[r²SCAN+rVV10//rev-vdW-DF2] reaction H2* → 2 H* on Si-terminated ZrSi2(021) (axes c < a < b) (remark: the same calculation in rev-vdW-DF2 missed its lab check): activation energy (E_a) relative to the adsorbed reactant state = 0.31 eV, E_TS − E(gas-phase reactant) = 0.14 eV
[r2SCAN] monoclinic HfO₂ [#14], Ni_Hf center, spin magnetic moments of 2 and 1 μB in charge states 0 and -1, respectively (remark: the spin is unsure; the host also self-traps holes; from an extrapolated curve; such barriers missed their lab check, and real ones can be far lower): classical activation energy for hole capture at charge -1, from the CC diagram = 0.07 eV, Marcus barrier for valence-band hole capture by the -1 charge state = 0.10 eV
[PBEsol] Co [#194], (0001) cleavage with Zr replacing Co atoms at the fracture plane, 4.78 Zr atoms/nm² (1 per 4 primitive surface cells), charge-neutral supercell, cleaved between atomic layers 1.98 Å apart (remark: not checked against measurements): Griffith work of fracture after relaxation (both fracture surfaces together) = 4.15 J/m^2
[PBEsol + Landauer transport] fcc Cu(111) / D022 Al3V(112) junction, listed bottom to top, common cell with 19:4 surface unit cells, peak strain 2%, successive crystals' close-packed directions rotated 23° (remark: the same calculation in r2SCAN missed its lab check on sharp joins of pure metals; an idealized interface; sensitive to the cell, as the crystal has few channels; its magnetic state is unsure): spin-resolved specific resistance (spin up) = 18.6 fΩ m², specific resistance, ↓ spin channel only = 18.6 fΩ m²
[ωB97M-V/SMD//B3LYP-D4 with no outer waters] aqueous [Pd(NH₃)(OH)(H₂O)₂]⁺ ion, four-coordinate square planar, total spin 0: Pd IAO atomic charge = 0.95 e, intrinsic atomic orbital charge on the ammonia ligand = 0.31 e, ⟨q_IAO⟩ of the H₂O ligands = 0.16 e, hydroxo ligand charge q(OH) from IAO population analysis = -0.59 e, IAO charge on the most positive H = 0.445 e
[HSE06 + Boltzmann transport with a constant relaxation time] Sc5Re2C7 [Cmmm], r2SCAN structure, axes c < a < b (remark: the same calculation in r2SCAN missed its lab check on Hall coefficients for a constant mean free path; a component's sign depends on the scattering that is assumed; so anisotropic that a polycrystal's value can lie far from the mean): ordinary Hall effect (OHE) coefficient in a weak a-axis magnetic field at 295 K (negative for electrons) = 7.95 ×10⁻¹⁰ m³/C, ordinary low-field Hall coefficient R_H for B ∥ b at 295 K (negative for electrons) = 1.39 ×10⁻¹⁰ m³/C, low-field ordinary Hall coeff. (295 K, B ∥ c, n-type negative) = 19.1 ×10⁻¹⁰ m³/C, directionally averaged low-field Hall coefficient R_0 at T = 295 K = 9.49 ×10⁻¹⁰ m³/C
[B2GP-PLYP-D3(BJ)//ωB97X-D3(BJ)] the gas-phase dissociative ionization e⁻ + FeOBr2 → FeOBr⁺ + Br + 2 e⁻ (remark: not checked against measurements; spin-contaminated): thermodynamic threshold (T = 0 K) = 11.81 eV
[PBEsol on HSE06 geometries] Si, Ni_Si center, charge -1, spin 1/2, about Cs symmetry, nucleus: Si with 4 Si at 2.35 to 2.36 Å, 3.85 Å from the atom with the most spin, mean of 2 alike (remark: not the lowest state that a search found; the ground state is unsure; the isotropic part lacks core polarization): ²⁹Si isotropic hf coupling (A_xx + A_yy + A_zz)/3 = -25.8 MHz, ²⁹Si dipolar hyperfine coupling T (A∥ = a_iso + 2T) = -3.47 MHz
[PBEsol on rescaled r²SCAN geometries] CuAl₂ [#140], interstitial N-N pair, θ-phase supercell with 96 lattice sites (remark: not checked against measurements; may not be converged with the k-mesh): binding energy E_b in the most energetically favorable arrangement identified (positive values indicate attraction) = -0.011 eV
[r²SCAN-D4//ωB97X-D3(BJ)] the gas-phase dissociative electron attachment e⁻ + CI2 → CI⁻ + I (remark: not checked against measurements): thermodynamic threshold (T = 0 K) = 0.27 eV
[r2SCAN] InP (F-43m) with Si on 3.12% of the P sites (6.1×10²⁰ cm⁻³), periodic array of neutral dopants, at the undoped r2SCAN+rVV10 lattice, site symmetry -43m (remark: not checked against measurements): mean nearest-neighbour distance of silicon = 2.538 angstrom, displacement of the Si atom from its ideal lattice site = 0.00 angstrom, average first-nearest-neighbor (1NN) distance at the host site prior to substitution = 2.549 angstrom
[LAK on r²SCAN geometries] amorphous In-Ga-Zn oxide (In:Ga:Zn = 5:1:3), In atom (bonded to 5 O; to 6 O without the defect; 2.56 Å from the defect) at an O vacancy (charge +2; the missing O was bonded to 3 In; nearest metals In at 2.3 Å, In at 2.6 Å, In at 2.6 Å, Zn at 2.9 Å and In at 2.9 Å) (remark: such values missed their lab check, which had only other elements; a learned potential made the glass): C_Q(¹¹⁵In) = 222 MHz
[scalar-relativistic r²SCAN] an isolated pair of neutral Mo and In atoms, lowest electronic state found, positive if the In end is positive: net electric dipole at a pair distance of 0.8 Å = -4.49 D, net electric dipole at a pair distance of 0.9 Å = -4.97 D, net electric dipole at a pair distance of 1 Å = -5.45 D, net electric dipole at a pair distance of 1.1 Å = -5.58 D, net electric dipole at a pair distance of 1.2 Å = -5.07 D, net electric dipole at a pair distance of 1.3 Å = -5.10 D
[HSE06 on r²SCAN+rVV10 geometries] w-ZnO with a 180° domain wall on (10-10), zigzag inversion domain boundary of IDB* type, (0001) biaxial strain of -1% (remark: not checked against measurements; small changes of the gap are unreliable): calculated band gap (of a single domain, on the supercell's k-mesh) = 2.5 eV, calculated band gap (with the walls, on the supercell's k-mesh) = 2.5 eV, ΔE_VBM relative to a single domain = 0.04 eV, ΔE_c relative to a single domain = 0.03 eV
[r²SCAN-D4//ωB97X-D3(BJ)] AlCl(NH₂) + Cl⁻ channel of DEA to gaseous AlCl₂(NH₂) (remark: not checked against measurements): thermodynamic threshold (T = 0 K) = 1.43 eV
[scalar-relativistic PBE0] an isolated pair of neutral H and Cs atoms, lowest electronic state found, relative to the separate atoms (remark: not checked against measurements): interatomic potential at 1.2 Å = 7.886 eV, interatomic potential at 1.3 Å = 5.232 eV, interatomic potential at 1.4 Å = 3.328 eV, interatomic potential at 1.5 Å = 1.929 eV, interatomic potential at 1.6 Å = 0.883 eV, interatomic potential at 1.8 Å = -0.496 eV
[ωB97X-D3(BJ)] gaseous AlCl(NEt2)⁻, singlet, anion of: chloro(diethylamido)aluminium: r(Al-Cl) = 2.309 angstrom, r(Al-N) = 1.864 angstrom, Cl–Al–N interatomic angle = 98 degrees
[r²SCAN with semicore states] InGaZnO₄ in a low-density amorphous state at 4.75 g/cm³, O atom (bonded to 1 In, 1 Ga and 1 Zn at 1.88 to 2.25 Å), non-defective cell, melt-quench realization 3 (remark: such values missed their lab check; a learned potential made the glass): NQCC C_Q for ¹⁷O = 3.81 MHz
[ωB97X-D3(BJ)] gaseous SiClBrI, name: bromochloroiodosilyl radical: Hirshfeld partial charge on silicon = 0.22 e, Hirshfeld partial charge on chlorine = -0.10 e, Hirshfeld partial charge on bromine = -0.08 e, Hirshfeld partial charge on iodine = -0.04 e, Hirshfeld atomic spin population of silicon = 0.61, Hirshfeld atomic spin population of chlorine = 0.10
[ωB97X-D3(BJ)] pre-reaction complex in the gas-phase reaction of HfI₄ with cyclo[NHSiH₂NHSiH₂] to give Hf(NHSiH₂NHSiH₂I)I₃, singlet; second reactant: a molecular model of a silazane ring of two Si; surface modeled: silicon nitride: Hirshfeld partial charge summed over the first reactant's atoms = -0.12 e
[rev-vdW-DF2] Ru(acac)3 adsorbed on Al-terminated RuAl(100) precovered with 1.2 acac per nm², 1.61 nm² cell, acac: acetylacetonate (remark: this method missed its lab check on clean surfaces): adsorption energy, with more negative values meaning stronger binding = -3.78 eV, adsorption energy relative to that on the clean surface (positive = destabilized) = -0.29 eV
[r²SCAN ΔSCF on r²SCAN+rVV10 geometries] Ru(0001), with a quarter layer of O in hcp hollows (2×2), Hf atom (bonded to 4 F, and to O of the surface) of intact adsorbed HfF4, coverage 0.99 per nm² (remark: not checked against measurements; less sure for a transition metal in a compound): E_B(Hf 4f7/2) + Φ(adsorbate-free surface) − E_B(Hf 4f7/2 of Hf bonded to 4 F in gas-phase HfF₄) = -3.49 eV, Hf 4f7/2 BE shift due to initial-state effects, relative to Hf with bonds to 4 F in HfF₄ vapor, with the adsorbate-free surface's WF added = -0.41 eV, final-state (FS) term of the Hf 4f7/2 CLS (ref. Hf bound to 4 F in HfF₄ gas, adsorbate-free surface WF added) = -3.08 eV
[scalar-relativistic r²SCAN] isolated neutral He–Ge atom pair, for the lowest-energy unrestricted determinant found: difference between the numbers of majority- and minority-spin electrons at 2.2 Å = 2, difference between the numbers of majority- and minority-spin electrons at 2.4 Å = 2
[r²SCAN with spin–orbit coupling + Boltzmann transport with a constant relaxation time] Zr₅Sn₃P [#193], after r2SCAN structural relaxation (remark: the same calculation in r2SCAN missed its lab check on Hall coefficients for a constant mean free path; a component's sign depends on the scattering that is assumed): ordinary Hall effect (OHE) coefficient in a weak a-axis magnetic field at 295 K (negative for electrons) = 6.09 ×10⁻¹⁰ m³/C, low-field ordinary Hall coeff. (295 K, B ∥ c, n-type negative) = -4.15 ×10⁻¹⁰ m³/C, directionally averaged low-field Hall coefficient R_0 at T = 295 K = 2.68 ×10⁻¹⁰ m³/C